Computed values

amorphous Al2O3 film surface with an areal OH density of 7.2/nm², reaction O-H* + HfCl4 → O-HfCl3* + HCl at a full inhibitor layer of (dimethylamino)trimethylsilane (bound by SiMe3(NMe2) + H* → SiC3H9* + C2H7N; 2.7 per nm²), less one molecule per cell,, 1.11 nm² cell; ωB97M-V//r2SCAN+rVV10 (remark: not checked against measurements; one patch of a glass that a learned potential made; the slab has a lower form); transition-state level, with the zero of energy at the separated reactants -1.05 eV; activation barrier from the adsorbed state 0.92 eV; change in transition-state energy on inhibition, inhibited minus uninhibited, most favourable site on each surface 0.87 eV; reaction energy with the products still adsorbed, referenced to the separated reactants -1.16 eV; reaction energy from the separated reactants to the separated products -1.09 eV
amorphous HfO2 with 6.7 OH per nm², reaction O-H* + HfCp2Cl2 → O-Hf(C5H5)Cl2* + CpH (HfCp2Cl2 = dichlorobis(cyclopentadienyl)hafnium) at a full inhibitor layer of butanethiol (bound by BuSH + OH* → C4H9S* + H2O; 3.3 per nm²), 1.19 nm² cell; ωB97M-V//r2SCAN+rVV10 (remark: not checked against measurements; a surface atom is drawn up, over an unknown barrier; from a constrained structure, not a true saddle; one patch of a glass that a learned potential made); transition-state level, with the zero of energy at the separated reactants 1.51 eV; activation barrier from the adsorbed state 2.48 eV; change in transition-state energy on inhibition, inhibited minus uninhibited, most favourable site on each surface 2.17 eV
amorphous SiO2 film surface with an areal OH density of 4.1/nm², reaction [C5H13O2Si]* + Mo(cht)(CO)3 → [C5H13O2Si]Mo(cht)(CO)2* + CO (Mo(cht)(CO)3 = tricarbonyl(cycloheptatriene)molybdenum) at a full inhibitor layer of trimethoxy(propyl)silane (bound by Si(nPr)(OMe)3 + H* → SiC5H13O2* + CH4O; 2.8 per nm²), 1.45 nm² cell; ωB97M-V//r2SCAN+rVV10 (remark: not checked against measurements; an unconfirmed saddle; one patch of a glass that a learned potential made; the slab has a lower form); transition-state level, with the zero of energy at the separated reactants 0.98 eV; activation barrier from the adsorbed state 1.63 eV
clean (0001) surface of ruthenium, reaction [C2H5O]* + HfCl4 → Cl* + [C2H5O]HfCl3* at a full inhibitor layer of ethanol (bound by EtOH → C2H5O* + ½ H2; 5.7 per nm²), less one molecule per cell,, 1.57 nm² cell; optB88-vdW//r2SCAN+rVV10 (remark: not checked against measurements; an unconfirmed saddle); transition-state level, with the zero of energy at the separated reactants -2.56 eV
clean TiN(100), reaction RuO4 → RuO4* (between the inhibitors) at a full inhibitor layer of benzotriazole (bound by benzotriazole → C6H4N3* + ½ H2; 5.0 per nm²), 1.78 nm² cell; rev-vdW-DF2//r2SCAN+rVV10 (remark: not checked against measurements; the top may be a constrained point on the way into the layer); transition-state level, with the zero of energy at the separated reactants 2.47 eV
amorphous Si3N4, surface groups: 4.3 NH2/nm² + 4.3 NH/nm², reaction [C11H19O2]* + MoO2Cl2 → Cl* + [C11H19O2]MoO2Cl at a full inhibitor layer of 2,2,6,6-tetramethyl-3,5-heptanedione (enol) (bound by Hthd + NH2* → C11H19O2* + NH3; 1.7 per nm²), 1.16 nm² cell; rev-vdW-DF2//r2SCAN+rVV10 (remark: not checked against measurements; from a constrained structure, not a true saddle; its edge-sharing tetrahedra may be unusually reactive; one patch of a glass that a learned potential made; the slab has a lower form); transition-state level, with the zero of energy at the separated reactants 2.98 eV; activation barrier from the adsorbed state 3.34 eV
clean (110) surface of tungsten, reaction [C5H14NSi]* + Zr(NMe2)4 → NMe2* + [C5H14NSi]Zr(NMe2)3* (Zr(NMe2)4 = tetrakis(dimethylamido)zirconium) at a full inhibitor layer of (dimethylamino)trimethylsilane (bound by SiMe3(NMe2) → SiC5H14N* + ½ H2; 2.0 per nm²), 1.48 nm² cell; rev-vdW-DF2//r2SCAN+rVV10 (remark: not checked against measurements); transition-state level, with the zero of energy at the separated reactants 1.68 eV; activation barrier from the adsorbed state 2.25 eV; reaction energy with the products still adsorbed, referenced to the separated reactants 0.33 eV
clean (110) surface of copper, reaction Hf(NMe2)4 → C8H23HfN4* + H* (by C-H scission; Hf(NMe2)4 = tetrakis(dimethylamido)hafnium) at a full inhibitor layer of butanethiol (bound by BuSH → C4H9S* + ½ H2; 5.6 per nm²), less one molecule per cell,, 1.08 nm² cell; r2SCAN+rVV10 (remark: not checked against measurements; the inhibitors move aside, over an unknown barrier); transition-state level, with the zero of energy at the separated reactants 1.16 eV; activation barrier from the adsorbed state 1.96 eV